DFT results

Calculations on cesium tetrachlorocuprate(II) (Pnma, #62) with r2SCAN yield a ΔEf of -1.66 eV atom⁻¹.